DFT results

compound & space group & method & formation energy [eV per atom] \\
\hline
HfSnS4 & Imma & DFT (PBEsol) & -1.0 \\